First-principles data

Compound & Symmetry & Case & Theory & Energy relative to the R3m phase [meV per atom] \\
\hline
4H-silicon carbide & P6_3mc, no. 186 & started as P63mc (form 1) & GFN1-xTB (tight binding) & 10.57 \\